Compound, Space group, System, Theory, Remark, Result
Ta₄Co₇Cu, C2/m, (100) plane strained biaxially by -0.5%, PBEsol, -, "density of states within about 0.4 eV of the Fermi level 1.345 states/eV per atom; energy relative to the unstrained cell 1.115 meV/atom; mean in-plane stress, positive in tension -2.606 GPa"
Ti₄Se₅Te₃, Pm, using the Mo₄Se₅Te₃ cell parameters, PBEsol, -, density of states within about 0.4 eV of the Fermi level 0.634 states/eV per atom
Pt₃Cd₇, Im3̄m, -, PBEsol, -, density of states within about 0.4 eV of the Fermi level 0.387 states/eV per atom
Cu3In5Sn3Sb, Amm2, -, revPBE+D3(BJ), -, density of states within about 0.4 eV of the Fermi level 0.403 states/eV per atom
Zr₃CoNi₄Si₄, Pm, -, PBEsol, -, density of states within about 0.4 eV of the Fermi level 0.684 states/eV per atom
Nb₂WCrN₄, Pmm2, -, PBEsol, -, density of states within about 0.4 eV of the Fermi level 0.380 states/eV per atom; spin polarisation near the Fermi level 23.69 %; largest spin moment on one atom 1.118 μB; energy relative to the Fmm2 order 21.31 meV/atom
Na2LiTe3, Cmcm, -, r2SCAN, -, density of states within about 0.4 eV of the Fermi level 0.333 states/eV per atom
HfZr₂N₃, P6̄m2, (0001) plane strained biaxially by +1%, PBEsol, -, "density of states within about 0.4 eV of the Fermi level 0.243 states/eV per atom; energy relative to the unstrained cell 4.151 meV/atom; mean in-plane stress, positive in tension 6.019 GPa"
LiW₂O₄, Fd3̄m, -, PBE, -, density of states within about 0.4 eV of the Fermi level 0.395 states/eV per atom
NbMo₃S₈, P6̄m2, -, WC, -, density of states within about 0.4 eV of the Fermi level 0.191 states/eV per atom
Nb₃WO₈, C2/m, +1.5% uniaxial strain parallel to [010], TPSS, "doubtful: the average over energy may be far from the value at the Fermi level itself, and can even change the other way", density of states within about 0.4 eV of the Fermi level 0.462 states/eV per atom
LiAuSb, P-43m, -, PBE, -, density of states within about 0.4 eV of the Fermi level 0.410 states/eV per atom
Co₃V₄Sn₄, P3m1, using the Co₃Ni₄Sn₄ cell parameters, PBEsol, -, density of states within about 0.4 eV of the Fermi level 1.077 states/eV per atom
V₁₀Sn₃Si₃, P6̄2m, (101̄0) plane strained biaxially by -3.6%, PBE, -, density of states within about 0.4 eV of the Fermi level 0.788 states/eV per atom
Ni₁₁Ge₂Te₄, P4mm, -, LDA, -, density of states within about 0.4 eV of the Fermi level 0.740 states/eV per atom
PtGe, P213, -, rev-vdW-DF2, -, density of states within about 0.4 eV of the Fermi level 0.305 states/eV per atom
Th₃Au₄, R3̄, -, r2SCAN+SOC, -, density of states within about 0.4 eV of the Fermi level 0.854 states/eV per atom
TaNbC₂, R3̄m, -, PBE, -, density of states within about 0.4 eV of the Fermi level 0.340 states/eV per atom
HfWC, Pnma, -, PBEsol, -, density of states within about 0.4 eV of the Fermi level 0.411 states/eV per atom
Be₁₂Pt, I4/mmm, +0.75% uniaxial strain parallel to [001], PBEsol, -, density of states within about 0.4 eV of the Fermi level 0.151 states/eV per atom
B₆N₅Sb, Cm, -, PBEsol, -, density of states within about 0.4 eV of the Fermi level 0.152 states/eV per atom
TiTa₃Co₈, P3m1, -0.75% uniaxial strain parallel to [0001], PBE, -, density of states within about 0.4 eV of the Fermi level 1.353 states/eV per atom
Zr₂MoN₃, I4/mmm, -, r2SCAN, -, density of states within about 0.4 eV of the Fermi level 0.418 states/eV per atom
Pd₂Co₇Sn₃, P3m1, -, rSCAN, -, density of states within about 0.4 eV of the Fermi level 0.748 states/eV per atom; spin polarisation near the Fermi level -54.01 %; largest spin moment on one atom 1.998 μB
TaWMo2Se8, Cm, +2.25% uniaxial strain along [001], PBE, doubtful, density of states within about 0.4 eV of the Fermi level 0.263 states/eV per atom
NbWMo2Se8, Pmm2, +1.5% biaxial strain in the (010) plane, LDA, doubtful, density of states within about 0.4 eV of the Fermi level 0.272 states/eV per atom
SnPbSi, Pm, using the SnGeSi cell parameters, PBE, -, density of states within about 0.4 eV of the Fermi level 0.483 states/eV per atom
Ge₃Sn, Cm, -, PBEsol, -, density of states within about 0.4 eV of the Fermi level 0.088 states/eV per atom
ZrTa₂C₃, P3̄m1, (0001) plane strained biaxially by +3.6%, rev-vdW-DF2, -, density of states within about 0.4 eV of the Fermi level 0.288 states/eV per atom
Ta₂Al₃C₄, P6₃/mmc, -, r2SCAN, -, density of states within about 0.4 eV of the Fermi level 0.124 states/eV per atom
HfVN₂, P4/mmm, NM calculation, PBE, -, density of states within about 0.4 eV of the Fermi level 0.727 states/eV per atom
Pt₄Se₅Te₃, P3m1, +3% uniaxial strain parallel to [11̄00], r2SCAN, -, density of states within about 0.4 eV of the Fermi level 0.291 states/eV per atom